Calculated properties

| formula | symmetry | theory | density-of-states mass of the electrons [mₑ] | density-of-states mass of the holes [mₑ] | electrons' least distance to the next band, among the states near their edge [eV] | electron mass in the lightest direction [mₑ] | electron mass in the heaviest direction [mₑ] | distance from the electrons' edge to the other spin's [eV] |
|---|---|---|---|---|---|---|---|---|
| ZrMo2O8 | C2/c | r2SCAN | 1.99 | 5.74 | 0.15 | 1.22 | 2.93 | 0.00 |